We ran r2SCAN+rVV10 on orthorhombic Li2S·5H2O in Cmcm, no. 63 and found that its hole mass (along a) is 3.6 m_e, its hole mass (along c) is 10 m_e and its hole mass (along b) is 25 m_e. When orthorhombic CaSn2S4 in Pnma, no. 62 is calculated with r2SCAN+rVV10, the hole mass (along a) is 0.93 m_e, the hole mass (along b) is 1.9 m_e and the hole mass (along c) is 3.3 m_e. When C10H16CdN2O4S4 in P-1 is calculated with r2SCAN+rVV10, the hole mass (at 7° from [111]) is 1.5 m_e and the hole mass (at 18° from a) is 4.2 m_e. When tetragonal Cs2PtI4Br2 in I4/mmm, no. 139 is calculated with r2SCAN+rVV10, the hole mass (in the ab plane) is 0.54 m_e and the hole mass (along c) is 50 m_e. We ran r2SCAN on trigonal HoErO2(CN2) in P3m1, no. 156 and found that its hole mass (in the ab plane) is 2.6 m_e and its hole mass (along c) is 3.6 m_e. When monoclinic SrMn3O(PO4)3 in P21/m, no. 11 is calculated with r2SCAN+U, the hole mass (along b) is 2.4 m_e and the hole mass (along a) is 7.6 m_e. We ran r2SCAN on rhombohedral Na2UO3(TeO3) in R3, no. 146 and found that its hole mass (in the ab plane) is 4.5 m_e and its hole mass (along c) is 1.9 m_e. When monoclinic BaSrCa2Se4 in P2/m, no. 10 is calculated with r2SCAN+rVV10, the hole mass (at 10° from [101]) is 0.64 m_e, the hole mass (along b) is 0.82 m_e and the hole mass (at 10° from [10−1]) is 0.97 m_e.